Calculated properties

Formula	Symmetry	System	Method	Result
bixbyite In2O3	-	defect pair of a H interstitial defect and the O self-interstitial (H_i–O_i), C3-symmetric defect with net charge -1	RPBE at r²SCAN's lattice	distance H···O (to the nearest acceptor that the defect's H faces) 2.332 Å; bond length O-H (at the defect) 0.972 Å
monoclinic HfO2	P21/c	Mg on Hf's site next to interstitial H, charge -1, C1 symmetry, atom: the defect's H, with 1 O, 1 Mg and 1 Hf as neighbours	r²SCAN	distance H···O (to the nearest acceptor that the O-H faces) 1.72 Å; distance O···O (to the nearest acceptor that the O-H faces) 2.6 Å; angle O-H···O (to the nearest acceptor that the O-H faces) 146 degrees
monoclinic ZrO2	-	defect pair of N replacing O and a H interstitial defect (N_O–H_i), charge state 0, 3-fold coordinated O site, C1 symmetry	RPBE at r²SCAN's lattice	distance H···O (to the nearest acceptor that the defect's H faces) 2.156 Å; bond length N-H (at the defect) 1.029 Å
alpha-Al2O3	-	defect pair of a missing Al atom and a H interstitial defect (V_Al–H_i), charge -2, C1 symmetry, atom: the defect's H, with 1 O as neighbours	r²SCAN	distance H···O (to the nearest acceptor that the O-H faces) 2.14 Å; distance O···O (to the nearest acceptor that the O-H faces) 2.93 Å; angle O-H···O (to the nearest acceptor that the O-H faces) 136 degrees